Simulation summary

At the TASK level, interstitial O near the interfaces of SiO₂ on 4H-SiC(0001) and (000-1) (depth 7.2 Å into 4H-SiC measured from interface 1, the (0001) Si face of 4H-SiC facing SiO₂, 1 C and 2 Si bonding partners at charge +2, 4 Si at charge -2) (remark: one site in one model; its depth differs with its charge; the same calculation in HSE06 missed its lab check) shows an effective correlation energy U (charge +1) of 0.24 eV and an effective correlation energy U (charge 0) of 3.90 eV.